* cubic Y₂O₃ in Ia-3, F substituting for O neighboring Hf substituting for Y, charge -2, spin 1, on the Y site with 6 O at a mean 2.28 Å, about C1 symmetry, nucleus: Y with 6 O at 2.24 to 2.39 Å, 3.79 Å from the atom with the most spin: HSE06 hybrid DFT (remark: hardly checked against measurements for such a metal; the orbital term is left out, and may be large; the isotropic part lacks core polarization) smallest-magnitude principal value of the ⁸⁹Y hyperfine tensor -9.34 MHz, ⁸⁹Y hyperfine A-tensor eigenvalue of second-largest magnitude -9.88 MHz, largest-magnitude principal value of the ⁸⁹Y hyperfine tensor -14.1 MHz
* alpha-quartz GeO₂, N substituting for O neighboring Y substituting for Ge, charge +1, spin 1/2, about C1 symmetry, nucleus: Y with 5 O at 2.05 to 2.81 Å and 1 N at 2.37 Å, part of the defect, 2.37 Å from the atom with the most spin: HSE06 hybrid DFT (remark: a lower, rearranged state exists; the isotropic part lacks core polarization) smallest-magnitude principal value of the ⁸⁹Y hyperfine tensor 5.14 MHz, ⁸⁹Y hyperfine A-tensor eigenvalue of second-largest magnitude 7.17 MHz, largest-magnitude principal value of the ⁸⁹Y hyperfine tensor 8.05 MHz